DFT results

Cs1 S2 V1 in C2/c, (001) facet, 10.3 Å film by r2SCAN+SOC → IP 4.17 eV
Na6 O1 Te2 in P3̄m1, (101̄0) facet, 11.8 Å film by PBEsol → IP 4.48 eV
KBiTe2 in R-3m, (11-20) surface, 6.8 Å film by r2SCAN → IP 4.40 eV
Br10 Ni1 Y6 in P1̄, (001) facet, 8.3 Å film by r2SCAN → IP 4.08 eV
plumboselite (Pb₃SeO₅), atomically thin sheet, 1 layer by LDA → IP 5.74 eV
copper indium sulfide, film, in (010) orientation,, about 8 Å thick (on the ordered crystal's own axes) by BLYP → IP 4.93 eV
K2 Pt1 Sb2 in Cmcm, (100) facet, 13.8 Å film by r2SCAN+rVV10 → IP 2.90 eV
scandium(III) telluride in R3̄, (101̄0) facet, 8.1 Å film by HSE06 → IP 5.48 eV
ZrTiO4 in I41md, (110) surface, 7.1 Å film by HSE06 → IP 8.54 eV
Ca4BiTe2Br in I4/mmm, (100) surface, 6.3 Å film by rev-vdW-DF2 → IP 4.62 eV
Mo1 Te4 W1 in Cmm2, atomically thin sheet, 3 layers by rVV10 → IP 4.90 eV
SnPtO4 in I41md, (110) surface, 9.3 Å film by r2SCAN → IP 7.01 eV
Ba2 F1 O3 Y1 in P4/nmm, (100) facet, 4.3 Å film by BLYP → IP 3.20 eV
orthorhombic gadolinium aluminate, (100) facet, 5.3 Å film by HSE12s → IP 6.79 eV
Ga4Al2AsSb5 in C2, (100) surface, 19.2 Å film by LDA → IP 4.71 eV
Bi1 Sc1 Te3, neutral Sc on the Bi site (Sc_Bi) in a sheet, 35-atom cell by N12 (remark: doubtful) → IP 5.54 eV